β-silicon nitride, Si-site P (P_Si), charge -2, spin 1/2, about C1 symmetry, nucleus: N with 3 Si at 1.72 to 1.75 Å, 3.04 Å from the atom with the most spin
functional: DFT-HSE06
remark: this charge is never the stable one
principal component of A(¹⁴N) with the smallest absolute value: 2.55 MHz
¹⁴N A-tensor eigenvalue of intermediate magnitude: 2.62 MHz
A(¹⁴N) principal value (largest in magnitude): 7.67 MHz
part of the ¹⁴N hyperfine constant a_iso due to core-electron spin polarization: -1.50 MHz

alpha-gallium(III) nitride, Ga vacancy neighboring a H interstitial (V_Ga–H_i), charge +1, spin 3/2, about Cs symmetry, nucleus: N with 4 Ga at 1.94 to 1.96 Å, 2.99 Å from the atom with the most spin, mean of 4 alike
functional: DFT-HSE06
remark: a state with opposed spins is lower; the ground state is unsure
principal component of A(¹⁴N) with the smallest absolute value: 0.63 MHz
¹⁴N A-tensor eigenvalue of intermediate magnitude: 0.65 MHz
A(¹⁴N) principal value (largest in magnitude): 3.13 MHz
part of the ¹⁴N hyperfine constant a_iso due to core-electron spin polarization: -0.78 MHz